formula  case  theory  remark  result
an Al vacancy near the interface of SiO2 on the polar faces of Al0.25Ga0.75N  3.9 Å into the Al0.25Ga0.75N from interface 2, the N face, (000-1), of Al0.25Ga0.75N against SiO2, at a site bonded to 4 N  HISS  one site in one model; a metastable level in HSE06; not converged with the cell's size; the same calculation in HSE06 missed its lab check  trap energy E_T − E_V for the -1/-2 transition, with respect to the Al0.25Ga0.75N valence band 2.10 eV
the reaction MoH2(cyclo[CCHCHCHCH])(Cp)* → MoH2(Cp)* + cyclo[CCHCHCHCH]* on Si-terminated Mo5Si3(110)  -  harmonic transition-state theory on optB88-vdW//rev-vdW-DF2  the same calculation in rev-vdW-DF2 missed its lab check on barriers  log10 of the rate constant of the forward reaction in s⁻¹ at 200 °C 8.4; log10 of the rate constant of the forward reaction in s⁻¹ at 300 °C 9.2; log10 of the rate constant of the forward reaction in s⁻¹ at 400 °C 9.8; log10 of the reverse rate constant in s⁻¹ at 300 °C, per site at unit coverages 1.0
transition state of the gas-phase protolysis Si(CH3)3(N(CH3)2) + CH3SH → Si(CH3)3(SCH3) + HN(CH3)2  singlet path  ωB97X-D3(BJ)  -  absolute frequency of the imaginary mode 66 cm⁻¹; Hirshfeld fragment charge (first reactant) 0.27 e
one adsorbed Na atom on the bare (10-10) surface of AlN  -  transition-state theory on r2SCAN+rVV10  this method missed its lab check on barriers  hop frequency per pathway in the second easiest direction at 25 °C 0.53 s⁻¹; hop frequency per pathway in the second easiest direction at 100 °C 280 s⁻¹; hop frequency per pathway in the second easiest direction at 250 °C 340000 s⁻¹; hop frequency per pathway in the second easiest direction at 400 °C 1.8e+07 s⁻¹